Computed values

Within Boltzmann transport with scattering in proportion to the density of states (r2SCAN's bands fitted to HSE06's, without spin-orbit coupling), Bi3SbS6 (R-3m) (temperature: 900, bands: hse06, doping: 19) is found to have an n-type Seebeck coefficient S (10¹⁹ cm⁻³, 900 K, DOS-proportional scattering) of -286 μV K⁻¹ and a Seebeck coefficient α at nh = 10¹⁹ cm⁻³ and T = 900 K with relaxation time τ ∝ 1/DOS of 395 μV K⁻¹.